Ba₈Ca₇CdMo₈F₅₆ (#1) by r²SCAN+U → ΔH_f -3.58 eV per atom
nickel niobium oxide (Ni₄Nb₂O₉) (#60) by r²SCAN+U → ΔH_f -2.07 eV per atom
gamma′-TaCo₃ by r²SCAN → ΔH_f -0.08 eV per atom
Tb (#225), spin-paired calculation by r²SCAN → ΔH_f 0.02 eV per atom